DFT results

divanadium nitride (V2N) (space group #162), solute Ir atoms, rich limits set by the pure elements or spontaneous vacancies, ignoring other compounds by r2SCAN (remark: this method missed its lab check) → equilibrium activation energy of diffusion by V vacancies, from its most stable site (V-rich) 4.86 eV, equilibrium activation energy of diffusion by V vacancies, from its most stable site (N-rich) 3.22 eV